When a freestanding (110)-oriented Hf0.5Zr0.5O2 thin film 8 cation layers thick, cut from the ferroelectric orthorhombic Pca2_1 phase (polarization along the c axis, alternating Hf/Zr layers, coverage of 3 HCl per 37 Å² on each surface) is calculated with PBEsol on r2SCAN+rVV10 geometries (remark: not checked against measurements), the specific surface energy (mean of both faces, relative to the crystal and free HCl at 0 K) is -0.38 J m-2, the energy with respect to the bulk monoclinic (P21/c) phase and isolated HCl at 0 K is -54.0 meV per cation, the relative energy of the parent bulk polymorph, referenced to bulk monoclinic P21/c is 55.8 meV per cation and the adsorption energy per HCl relative to the bare film (negative if favorable) is -1.511 eV. We ran r2SCAN+rVV10 on an antipolar Pbca ZrO2 (100) slab in vacuum (8 cation layers) (indices based on a 10.1 × 5.3 × 5.1 Å unit cell, bare surfaces) (remark: not checked against measurements) and found that its specific surface energy (mean of both faces) is 2.12 J m-2, its energy above the bulk monoclinic (P21/c) polymorph is 463.0 meV per cation, its relative energy of the parent bulk polymorph, referenced to bulk monoclinic P21/c is 21.0 meV per cation and its magnitude of the vacuum-level offset between the two faces is 0.00 eV. When a substrate-free HfO2 film 5 cation layers thick, cut parallel to the (101) plane of the tetragonal P42/nmc crystal (Miller indices referred to a 3.6 × 3.6 × 5.2 Å cell, under -3% biaxial strain, clean surfaces) is calculated with LDA on r2SCAN+rVV10 geometries (remark: not checked against measurements), the specific surface energy (mean of both faces, relative to the equally strained crystal) is 1.20 J m-2, the relative energy (unstrained monoclinic P21/c bulk taken as zero) is 457.0 meV per cation, the relative energy of the identically strained bulk counterpart (unstrained monoclinic P21/c bulk taken as zero) is 143.0 meV per cation and the magnitude of the vacuum-level offset between the two faces is 0.00 eV.